formula  case  theory  remark  H–O separation at the saddle point for the bond that forms [angstrom]  H–Si separation at the saddle point for the bond that forms [angstrom]  transition-state distance of the cleaved H-H bond [angstrom]  dTS(O–Si) of the bond cleaved in the reaction [angstrom]  lower bound on the imaginary frequency along the reaction coordinate at the transition state [cm^-1]  zero-point energy correction to the transition-state energy relative to the separated reactants [eV]
OH-terminated amorphous SiO2 (4.1 OH nm⁻²)  reaction C2F3O2* + H2 → CF3COOH + H* at a full inhibitor layer of CF3COOH (bound by CF3COOH + OH* → C2O2F3* + H2O; 3.4 per nm²), cell footprint 1.45 nm²  r2SCAN+rVV10  one patch of a glass that a learned potential made; the slab has a lower form  1.21  1.65  0.99  1.85  734  0.15